At the DFT-r2SCAN level, Al on La's site next to Sr on La's site in hexagonal La2O3 (P-3m1) (charge -1) (remark: such values missed their lab check, which had only other elements) shows an initial-state La 3d binding-energy shift from the perfect crystal (mean over 2 atoms 3.2 Å from the defect's centre) of -0.08 eV and an initial-state La 3d binding-energy shift from the perfect crystal (one atom 5.8 Å from the defect's centre) of -0.20 eV.